Calculations on TiZrTa2Ge2 (I4mm) with vdW-DF2 yield a D(E) averaged from about 0.4 eV below to about 0.4 eV above E$_F$ of 0.579 states/eV per atom.